First-principles data

YInO3 (space group R-3)
functional: DD-RSH-CAM with spin-orbit coupling
offset of the lowest direct gap above the band gap calculated with DD-RSH-CAM: 0.30 eV

GaNiY2Si5 (space group Amm2)
functional: r²SCAN
G: 59 GPa
modulus of elasticity in tension: 146 GPa

Ga2Rb3As2 (space group Immm), wavelength: 1550, thickness: 10
functional: r²SCAN
minimum plasma frequency over polarization directions: 0.17 eV
median-to-maximum ratio of the plasma frequencies along the three principal axes: 0.66
width of the transparency window above the lowest plasmon: 1.05 eV
1550 nm reflectivity: 16 %
localized surface plasmon resonance quality factor −ε_1/ε_2 at 1550 nm: 0.00
lightness L*: 60

LaNbSi3 (space group P63/mmc)
functional: r²SCAN
median-to-maximum ratio of the plasma frequencies along the three principal axes: 0.85
solar absorptance α_s (flat surface): 50 %
daylight transmittance at a film thickness of 10 nm: 21 %
localized surface plasmon resonance quality factor −ε_1/ε_2 at 633 nm: 0.00
633 nm reflectivity: 50 %
absolute reflectance anisotropy between polarizations at 633 nm: 2 points

In2CdSiAs4 (space group I-42m)
functional: r2SCAN+rVV10
bulk elastic modulus: 65 GPa

Al5Y9S21 (space group R3)
functional: HSE
calculated band gap: 3.37 eV

HfZrSb (space group Pnma), (102) surface
functional: r²SCAN
surface energy: 1.60 J m-2

Y2PbSi2Se8 (space group Cc)
functional: r2SCAN+rVV10
E_f: -1.18 eV per atom